Calculated properties

trigonal TiSnS3Te in #156 / PBE+D3(BJ) (remark: doubtful) / mean density of states in a window of roughly ±0.2 eV centred on E_F: 0.195 states/eV per atom
tungsten ditelluride, two-dimensional crystal, biaxial in-plane strain ε = -0.75% / PW91 / mean density of states in a window of roughly ±0.2 eV centred on E_F: 0.175 states/eV per atom
rhombohedral Pt3NiSe4 in #160, at the lattice parameters of Pt3NiTe4 / r2SCAN+rVV10 / mean density of states in a window of roughly ±0.2 eV centred on E_F: 0.586 states/eV per atom
cubic LiPd2Pb in #225, at the lattice parameters of LiPd2Ge / GGA-PBEsol / mean density of states in a window of roughly ±0.2 eV centred on E_F: 0.349 states/eV per atom / average band velocity magnitude at E_F: 9.273 10⁵ m/s / elastic tensor component C11: 259.8 GPa / elastic tensor component C12: 274.7 GPa / elastic tensor component C44: 73.27 GPa
CoAuCu2Sn4 in P3m1, at 1.5 GPa / GGA-PBE / mean density of states in a window of roughly ±0.2 eV centred on E_F: 0.426 states/eV per atom
MoReS4 in P-6m2, at 0.5 GPa / PBE+D3(BJ) / mean density of states in a window of roughly ±0.2 eV centred on E_F: 0.547 states/eV per atom
ruthenium / LDA+SOC (remark: doubtful) / mean density of states in a window of roughly ±0.2 eV centred on E_F: 0.790 states/eV per atom
tetragonal Pb2SnNbO6 in #123 / GGA-PBEsol / mean density of states in a window of roughly ±0.2 eV centred on E_F: 0.368 states/eV per atom
tetragonal PbSi9 in #119 / GFN1-xTB (tight binding) / mean density of states in a window of roughly ±0.2 eV centred on E_F: 0.181 states/eV per atom / polycrystalline shear modulus in the Voigt-Reuss-Hill approximation: 31.64 GPa / VRH Young's modulus: 82.87 GPa / elastic tensor component C11: 113.9 GPa / elastic tensor component C12: 41.21 GPa / elastic tensor component C13: 58.52 GPa
cubic CoPtAgAl in #216 / r²SCAN (remark: doubtful) / mean density of states in a window of roughly ±0.2 eV centred on E_F: 0.411 states/eV per atom / maximum local spin moment: 1.804 Bohr magnetons
tetragonal Fe3Co in #123 / LDA / mean density of states in a window of roughly ±0.2 eV centred on E_F: 0.732 states/eV per atom / average band velocity magnitude at E_F: 3.207 10⁵ m/s / spin polarization ratio near the Fermi energy: 13.88 % / maximum local spin moment: 2.466 Bohr magnetons
monoclinic Pd2Pt2GeSi3 in #6 / r²SCAN / mean density of states in a window of roughly ±0.2 eV centred on E_F: 0.244 states/eV per atom
Cu2CoMnO4 in I-4m2, -1% biaxial strain in the (001) plane / GGA-PBEsol / mean density of states in a window of roughly ±0.2 eV centred on E_F: 0.409 states/eV per atom / spin polarization ratio near the Fermi energy: 43.13 % / maximum local spin moment: 3.567 Bohr magnetons / ΔE vs. the undeformed cell: 1.814 meV/atom / mean biaxial stress (tension positive): -3.019 GPa
monoclinic Co3Sn3Si in #8, biaxially strained by +2% in the (001) plane / LDA / mean density of states in a window of roughly ±0.2 eV centred on E_F: 0.614 states/eV per atom / ΔE vs. the undeformed cell: 6.655 meV/atom / mean biaxial stress (tension positive): 3.132 GPa
trigonal titanium disulfide in #164, ε_[1-100] = +2.4%, uniaxial / PBE+D3(BJ) (remark: doubtful) / mean density of states in a window of roughly ±0.2 eV centred on E_F: 0.164 states/eV per atom
trigonal zirconium ditelluride in #164, (0001) plane strained biaxially by +2%, remaining dimensions unchanged / r2SCAN+rVV10 / mean density of states in a window of roughly ±0.2 eV centred on E_F: 0.248 states/eV per atom / average band velocity magnitude at E_F: 4.593 10⁵ m/s
trigonal TiCoNiSi6 in #156, +2% axial strain along [1-100] at fixed cross-section / GGA-PBEsol (remark: doubtful: the average over energy may be far from the value at the Fermi level itself, and can even change the other way) / mean density of states in a window of roughly ±0.2 eV centred on E_F: 0.266 states/eV per atom
AuAg4In3 in P-6m2 / PBE+SOC (remark: doubtful) / mean density of states in a window of roughly ±0.2 eV centred on E_F: 0.346 states/eV per atom
orthorhombic CoPdSbAs in #25, biaxially strained by +2.4% in the (001) plane / GGA-PBEsol (remark: doubtful: the k-mesh, or the interpolation on it, may be too coarse) / mean density of states in a window of roughly ±0.2 eV centred on E_F: 0.595 states/eV per atom
trigonal Ga3NAs2 in #156, ε_[0001] = +0.5%, uniaxial / GGA-PBE / mean density of states in a window of roughly ±0.2 eV centred on E_F: 0.106 states/eV per atom / ΔE vs. the undeformed cell: 0.196 meV/atom / uniaxial tensile stress (negative in compression): 0.727 GPa
tetragonal CaMnCoP2 in #119 / GGA-PBE / mean density of states in a window of roughly ±0.2 eV centred on E_F: 0.431 states/eV per atom
Heusler FeCo2Si, (001) plane strained biaxially by +1%, remaining dimensions unchanged / GGA-PBE (remark: doubtful) / mean density of states in a window of roughly ±0.2 eV centred on E_F: 0.710 states/eV per atom / spin polarization ratio near the Fermi energy: -49.67 %
Zr2NSe in R-3m / GGA-PBE / mean density of states in a window of roughly ±0.2 eV centred on E_F: 0.431 states/eV per atom / average band velocity magnitude at E_F: 4.826 10⁵ m/s
tetragonal Li3SeS2 in #123, 15 GPa / r²SCAN / mean density of states in a window of roughly ±0.2 eV centred on E_F: 0.227 states/eV per atom